mBJ gives ScIn₂CrO₆ (R3) a net spin moment of 0.3 Bohr magnetons per atom.
HISS gives FeIr2Ni8 (C2/m) a net spin moment of 1.1 Bohr magnetons per atom.
MS-PBEl gives a Fe₆AlSi₅(001) slab (Immm) (5.8 Å film) a net spin moment of 0.5 Bohr magnetons per atom.
HSE06 gives a LaMoO₄(010) slab (C2/c) (5.7 Å film) a net spin moment of 0.2 Bohr magnetons per atom.
HLE16 predicts that Zn₂PbMnO₆ (R3) has a net spin moment of 0.3 Bohr magnetons per atom.
vdW-DF2 predicts that a double perovskite Ca₂FeReO₆(010) slab (8.3 Å film) (remark: doubtful) has a net spin moment of 0.2 Bohr magnetons per atom.
r²SCAN+rVV10 predicts that the (100) surface of Sr2MnO3F (P4/nmm) (9.5 Å film) (remark: not the ground state) has a net spin moment of 0.6 Bohr magnetons per atom.
PBEsol gives Fe3PtNi4 (Cmmm) a net spin moment of 1.4 Bohr magnetons per atom.